Calculated properties

CaFe$_{2}$S$_{4}$ (Pmna) by DFT-r2SCAN => mass density 2.82 g/cm^3, cohesion energy 4.36 eV/atom
F$_{4}$Sn (I4$_{1}$/a) by r²SCAN+rVV10 => mass density 5.62 g/cm^3, cohesion energy 4.07 eV/atom [observed: F4Sn (I4/mmm): density = 4.78 g/cm³ (292 K), cohesive energy = 3.69 eV per atom (heats of formation)]
NaSr2OsTc2O9 (C2/m) by DFT-r2SCAN => mass density 6.71 g/cm^3, cohesion energy 5.48 eV/atom
Ge$_{3}$Ni$_{3}$RhSb (Pm) by DFT-r2SCAN => mass density 8.68 g/cm^3, signed distance to the hull of all other phases (positive above) 47 meV atom⁻¹, cohesion energy 4.50 eV/atom, density of states at the Fermi energy 0.39 per eV per atom
BaCs$_{2}$O$_{6}$Os (Fm-3m) by DFT-r2SCAN => mass density 6.26 g/cm^3, signed distance to the hull of all other phases (positive above) -19 meV atom⁻¹, cohesion energy 4.68 eV/atom
ThV2O6 (C2/m) by DFT-r2SCAN => mass density 6.49 g/cm^3, cohesion energy 6.71 eV/atom
chalcopyrite InLiTe$_{2}$ (I-42d) by DFT-r2SCAN => mass density 4.69 g/cm^3, signed distance to the hull of all other phases (positive above) -55 meV atom⁻¹, cohesion energy 2.91 eV/atom [observed: density = 4.87 g/cm³ (tetragonal)]
BaBe$_{2}$Pt$_{2}$ (I4/mmm) by DFT-PBE => mass density 9.24 g/cm^3, cohesion energy 4.69 eV/atom, density of states at the Fermi energy 0.28 per eV per atom